ScIr₂O₆ (space group P3̄1m); r²SCAN; size of the O NMR quadrupolar coupling CQ 4.52 MHz; highest zero-field quadrupole resonance frequency of the O nuclei 1.30 MHz
CoGa2S4 (space group I-4); r²SCAN; bandgap pressure coefficient αP -16.6 meV/GPa; computed volumetric deformation potential of the energy gap 0.84 eV; d ln M/d ln V 0.10; B 50.6 GPa
Nb₂NiTe₂Se₄ (space group C2/m); r2SCAN+rVV10; λ at the reflectance dip 520 nm; reflectance at the dip 33 %
Tl₃PuS₃ (space group P2₁/m); r2SCAN+rVV10; computed energy gap 0.28 eV
Pt₂SnSb₃ (space group Pm); r²SCAN; Sb 5s orbital occupancy per atom 1.7; centre of gravity of the occupied Sb 5s states with respect to the Fermi energy -9.51 eV; Sb 5p orbital occupancy per atom 3.3; centre of gravity of the occupied Sb 5p states with respect to the Fermi energy -3.37 eV
double perovskite Sr₂YbSbO₆; r²SCAN; total magnetic moment per atom 0.10 μB/atom
Ca2Ag5 (space group Ibam); r²SCAN; first-neighbor distance r(Ag–Ag) 2.81 Å; dNN(Ca–Ag) 3.07 Å
TaMnFe4 (space group F-43m); r²SCAN; d ln M/d ln V 0.92; B 175 GPa
NiPd₄ (space group R3̄m); HSE06; computed energy gap 0.00 eV
YSc₃P₄ (space group Cmmm); r²SCAN; rigidity modulus 67.5 GPa; modulus of elasticity 165 GPa; Poisson's ratio 0.22; mass density 3.64 g cm⁻³; B 98.3 GPa; universal elastic anisotropy (AU) 0.31
MgSc₂O₄ (space group Fd3̄m); r²SCAN; Sc 3d orbital occupancy per atom 1.2; band center ε_3d − E_VBM of occupied Sc states -2.05 eV; O 2p orbital occupancy per atom 5.1; band center ε_2p − E_VBM of occupied O states -1.58 eV
Cs₂PuCl₄ (space group I4/mmm); r2SCAN+rVV10; total magnetic moment per atom 0.86 μB/atom